Calculated properties

formula & theory & remark & result \\
\hline
amorphous Y0.9Hf0.1O1.55/indium arsenide interface & r2SCAN & a learned potential made the glass; this method failed its lab check & insulator density 5.398 g/cc; ε_∞ of the gate dielectric 3.821 \\
lead sulfide (110)/polar orthorhombic zirconia(110) interface & r2SCAN+rVV10 & - & interfacial work of separation 0.89 J/m^2; shortest interatomic distance across the interface 2.32 Å; potential step due to the interface dipole 0.50 eV \\
CuPd(110)–zinc metatitanate (0001) (ilmenite type) interface & r2SCAN+rVV10 with HSE06 band edges & - & electron barrier height 2.07 eV \\
nickel arsenide (10-10)/molybdenum diselenide (0001) interface & r2SCAN+rVV10 & - & shortest interatomic distance across the interface 3.32 Å; potential step due to the interface dipole 0.11 eV \\
P-6m2 LiPd(10-11) on R-3c CaCO3(10-14) & r2SCAN+rVV10 & this method failed a lab check: work of separation & interfacial work of separation 0.78 J/m^2 \\
LaCuO2(01-12) on orthorhombic strontium zirconate (010) & r2SCAN+rVV10 with HSE06 band edges & - & valence-band offset (LaCuO2 minus SrZrO3) 1.13 eV; conduction-band offset (LaCuO2 minus SrZrO3) -0.36 eV \\
iridium(111)–bismuth oxychloride (001) (matlockite type) interface & r2SCAN+rVV10 & - & vertical distance across the interface 2.94 Å \\
zirconium(0001)/copper aluminum diselenide (101) interface & r2SCAN+rVV10 & - & shortest interatomic distance across the interface 2.65 Å; potential step due to the interface dipole 0.28 eV \\
zirconium carbide/AlGaN2(10-10) interface & r2SCAN & - & γ_int 2.03 J/m^2 \\
ZrB2 on Ge(001) & r2SCAN with HSE06 band edges & this method failed its lab check & electron barrier height 0.55 eV; hole barrier height 0.10 eV \\
TiTc(110)/InGaSb2(100) [zincblende (110)] interface & r2SCAN+rVV10 & - & shortest interatomic distance across the interface 2.51 Å; potential step due to the interface dipole 0.17 eV \\
Pm-3m BaMoO3(110) on P-4m2 InGaP2(100) [zincblende (110)] & r2SCAN+rVV10 & this method failed a lab check: work of separation & interfacial work of separation 1.42 J/m^2 \\